Task: estimate the GGA-PBEsol result for Mg3MoAs4 [Pmn21].
Answer: computed lowest direct bandgap 0.709 eV

Q: What does HSE give for Fe4HfSi3 [P4/mmm] (remark: doubtful)?
A: The computed band gap is 0.64 eV.

Task: estimate the PET-OMAD-S (machine-learned potential) result for Mg2ScWS3O3 [P1].
Answer: transverse elastic wave velocity in the polycrystal 2.887 km s⁻¹ and Debye characteristic temperature from elastic data 385.9 K

Q: What does GGA-PBEsol give for K2NaGaI4 [P2/m]?
A: The static dielectric constant κ is 9.3.

Q: What does HSE give for HfMoTiN3 [P-3m1]?
A: The computed band gap is 0.00 eV.

Q: What does PET-OMat-S (machine-learned potential) give for ordered CdSe0.5S0.5 [P-4m2] (1/1 SL)?
A: The mean atomic volume is 28.0 Å^3/atom.

Q: What does GGA-PBEsol give for CsNaAsH [P3m1]?
A: The elastic tensor component C13 is 7.32 GPa, the elastic tensor component C33 is 18.01 GPa, the elastic tensor component C44 is 7.93 GPa, the νH is 0.246, the polycrystalline longitudinal sound velocity is 2.808 km s⁻¹ and the transverse elastic wave velocity in the polycrystal is 1.629 km s⁻¹.

Task: estimate the GGA-PBEsol result for Li2HgGeS2Te2 [C2] (remark: without LO-TO splitting).
Answer: top zone-centre optical mode 405 1/cm

Q: What does HISS give for YFe2SiP [I4mm]?
A: The elastic tensor component C33 is 243.8 GPa, the elastic tensor component C44 is 125.8 GPa, the νH is 0.185, the polycrystalline longitudinal sound velocity is 7.411 km s⁻¹, the transverse elastic wave velocity in the polycrystal is 4.606 km s⁻¹ and the Debye characteristic temperature from elastic data is 630.7 K.

Task: estimate the GGA-PBEsol result for HfRu2Ga [P4/mmm].
Answer: room-temperature resistivity 11.6 μΩ cm

Q: What does GGA-PBEsol give for Li4AgCl5 [R3m] (+2% uniaxial deformation along [1-100], cell otherwise fixed)?
A: The minimum optical phonon frequency ω_min at the Γ point (imaginary modes negative) is 22.12 1/cm, the relative permittivity εr (electronic contribution, averaged over directions) is 2.781 and the zero-frequency electronic refractive index (directional average) is 1.668.

Task: estimate the LDA result for AgZnGaAl2 [I4mm].
Answer: near-Fermi-level density of states (DOS, window half-width ≈ 0.2 eV) 0.265 states/eV per atom